{"compound": "amorphous In-Ga-Zn oxide (In:Ga:Zn = 1:1:2)", "system": "O atom (bonded to 1 In, 1 Ga and 2 Zn; 3.51 Å from the defect) at interstitial H (charge +1; as a hydroxyl; nearest metals Zn at 2.3 Å, Zn at 2.4 Å, Ga at 2.8 Å, Zn at 3.1 Å and Ga at 3.2 Å)", "method": "r2SCAN meta-GGA", "remark": "such values missed their lab check; a learned potential made the glass", "¹⁷O quadrupole coupling C_Q (eQV_zz/h) [MHz]": 3.99, "asymmetry η_Q of the quadrupole coupling tensor": 0.79}
{"compound": "amorphous Ga-Zn oxide (Ga:Zn = 1:2)", "system": "O atom (bonded to 1 Ga and 2 Zn; 3.56 Å from the defect) at interstitial H (charge -1; as a hydroxyl; nearest metals Ga at 2.4 Å, Zn at 2.4 Å, Zn at 2.5 Å, Zn at 2.6 Å and Zn at 2.7 Å)", "method": "LAK on r²SCAN geometries", "remark": "such values missed their lab check; a learned potential made the glass; metals trap two of the electrons, and in HSE06 such forms are almost never as stable as charge +1", "¹⁷O quadrupole coupling C_Q (eQV_zz/h) [MHz]": 5.26}
{"compound": "a-Ga-Zn-O (cation ratio Ga:Zn = 2:1)", "system": "O atom (bonded to 3 Ga; 2.85 Å from the defect) at an O vacancy with one H 3.5 Å away (charge -1; as H on metal; the missing O was bonded to 2 Ga and 1 Zn; the metals nearest to the vacant site are Ga at 1.3 Å, Ga at 1.8 Å, Zn at 2.1 Å, Ga at 3.2 Å and Ga at 3.5 Å)", "method": "LAK on r²SCAN geometries", "remark": "such values missed their lab check; a learned potential made the glass; metals trap two of the electrons", "¹⁷O quadrupole coupling C_Q (eQV_zz/h) [MHz]": 5.66}
{"compound": "uncovered (010) surface of beta-phase Ga2O3", "system": "etch step *GaF + HF(g) → *GaF-F + H (on 1 O), where F is shared with Ga (HF splitting its H-F bond; once the site has reacted with 1 HF), simulation box with 1.37 nm² in-plane area", "method": "RPBE//r²SCAN+rVV10", "remark": "not checked against measurements; other bonds change too; the surface is metastable, as it has a lower form", "energy of the same dissociation from the separated reactants to its lowest product found, which may be bonded otherwise than in the equation [eV]": -0.95}
{"compound": "α-cristobalite SiO2(101) with 4.9 single silanols per nm²", "system": "band of the bend of OH bonded to Si (the highest in wavenumber of 3 such; one mode per cell) at the reacting site before the step O-Ru(C5H5)(CO)2* + H2O → O-Ru(OH)(CO)2* + CpH (earlier: RuCpEt(CO)2 binds at O-H and loses Et as C2H6), 1.6 nm² cell", "method": "rev-vdW-DF2", "remark": "not checked against measurements", "out-of-plane IR intensity per cell [km/mol]": 43}
{"compound": "clean NiAl(110)", "system": "ordered monolayer of the carboxylic acid C13H23F3O2 (R-COOH → RCOO* + ½ H2, R = 12,12,12-trifluorododecyl), 2.89 molecules/nm², 1 per cell", "method": "BEEF-vdW on rev-vdW-DF2 geometries", "remark": "not checked against measurements", "monolayer formation energy per molecule from the uncoated substrate and the vapor (negative values favorable) [eV]": -2.31, "φ (uncoated substrate) [eV]": 4.91}
{"compound": "pseudomorphic Al0.25Ga0.75N on GaN(0001)", "system": "Ga atom (bonded to 3 N at 1.86 to 1.87 Å; 2.4 Å from the defect's centre; 4.3 Å into the GaN from the interface at the N face (000-1) of GaN) at an N vacancy (charge +3; 3.6 Å into the GaN from the interface at the N face (000-1) of GaN) in a stack", "method": "HSE06 ΔSCF", "remark": "atoms' shifts narrowly missed their lab check; one small model of the interface; the alloy is an ordered stand-in", "Ga 2p chemical shift relative to the same atom in the absence of the defect [eV]": 1.96}
{"compound": "gas-phase ion-pair formation e⁻ + Al(MeCp)Me2 → Al(MeCp)Me⁺ + CH3⁻ + e⁻", "method": "CCSD(T)//ωB97X-D3(BJ)", "remark": "not checked against measurements", "0 K thermochemical threshold energy [eV]": 8.21}
{"compound": "a-Ga-Zn-O (cation ratio Ga:Zn = 1:5)", "system": "Zn atom (bonded to 5 O; to 4 O without the defect; 3.73 Å from the defect) at an O vacancy holding two H (charge 0; as two H on metals; the missing O was bonded to 1 Ga and 3 Zn; nearest metals Ga at 1.6 Å, Zn at 2.1 Å, Zn at 2.2 Å, Zn at 3.0 Å and Zn at 3.5 Å)", "method": "r2SCAN meta-GGA", "remark": "such values missed their lab check; a learned potential made the glass; includes a lasting rearrangement of the glass", "⁶⁷Zn NMR quadrupolar coupling parameter C_Q [MHz]": 15.2, "asymmetry η_Q of the quadrupole coupling tensor": 0.80}
{"compound": "monoclinic ZrO2", "space_group": "P21/c", "system": "F–Hf defect pair (F_O–Hf_Zr), charge +1, on the O site with 3 Zr at 2.05 to 2.16 Å, atom: F with 1 Hf at 2.15 Å, 2 Zr at 2.21 to 2.31 Å and 6 O at 2.51 to 2.78 Å, part of the defect", "method": "PBEsol ΔSCF on r²SCAN geometries", "remark": "such values missed their lab check, which had only other elements", "F 1s binding energy minus that of fluorine substituting for oxygen in charge state +1 [eV]": 0.02}
{"compound": "As2Se3 (amorphous)", "system": "reaction Se-Se + H2O → Se-OH + H-Se of one molecule with one Se-Se bond, at one 2.36 Å bond picked as typical, with the attacked Se bonded to 1 Se and 1 As, and the leaving Se to 1 Se and 1 As at an angle of 108° to the bond, with the molecule beside it, before it reacts", "method": "r²SCAN+rVV10", "remark": "a learned potential made the glass", "Se···Se separation between the attacked centre and the departing atom [Å]": 2.37, "distance between the attacked Se and the O of the molecule [Å]": 3.07, "internuclear distance r from the transferred H to the O of the attacking molecule [Å]": 0.97, "r(leaving Se···transferred H) [Å]": 3.90}
{"compound": "a-In–Ga–Zn–O with cation ratio In:Ga:Zn = 1:1:4", "system": "O atom (bonded to 2 In and 2 Zn; 2.58 Å from the defect) at an O vacancy (charge +2; the missing O was bonded to 1 In, 1 Ga and 2 Zn; nearest metals Zn at 2.6 Å, In at 2.6 Å, Ga at 2.7 Å, Zn at 2.8 Å and Ga at 3.2 Å)", "method": "LAK on r²SCAN geometries", "remark": "such values missed their lab check; a learned potential made the glass", "¹⁷O quadrupole coupling C_Q (eQV_zz/h) [MHz]": -2.77}